DFT results

Compound & Symmetry & System & Method & E_strain [meV per atom] & ⟨σ∥⟩ (tension positive) [GPa] \\
\hline
MgO & Fm-3m, No. 225 & biaxially strained by -1.2% in the (001) plane & PBE & 2.936 & -3.962 \\
ordered In0.75Ga0.25P & Cm, No. 8 & biaxially strained by -0.5% in the (100) plane & PET-MAD-S 1.6 (machine-learned potential) & 0.533 & -0.733 \\